Simulation summary

A Ce substitutional on Zn (Ce_Zn) in zinc oxide (ZnO) (charge +2, no free-carrier scattering, 1e20 defects/cm³) was studied in r2SCAN + T-matrix and Boltzmann transport (remark: this method missed its lab check on dopants that give free carriers; the defect's scattering is probably a little low; the longest shear waves are probably too slow), where its mean phonon relaxation rate due to defect scattering at 0.5 THz equals 0.65 ns⁻¹ and its mean phonon relaxation rate due to defect scattering at 1 THz equals 12 ns⁻¹.